First-principles data

rhombohedral AlInTe3 [R3m] by LDA → me* 0.25 m_e
rhombohedral In2Ga3P4As [R3m] by r²SCAN → me* 0.12 m_e